1. cubic platinum aluminum silicide PtAlSi (No. 216): DFT (r2SCAN) energy width ΔE of the transparent range above the lowest plasmon resonance 0.00 eV, width of the photon-energy interval showing hyperbolic behaviour 0.00 eV, CIE 1976 a,b chroma 43, lightness L* 70, colour coordinate a* 33, b* 27
2. monoclinic IrSiTe (No. 14): HSEsol calculated Eg (direct) 1.86 eV, calculated band-gap energy (incl. SOC) 1.62 eV, density 10.29 g/cm³, energy relative to competing phases -61 meV atom⁻¹
3. trigonal indium gallium nitride InGa5N6 (No. 157): hybrid DFT (HSE06) calculated bandgap energy 2.62 eV
4. trigonal PbDyBi3Si3O13 (No. 147): DFT (r2SCAN) rigidity modulus 35 GPa, Young's modulus 93 GPa